AM05 run on Ti2ReIr2CoAl2 (P-4m2, #115) finished: total magnetic moment per atom = 0.00 μ_B/atom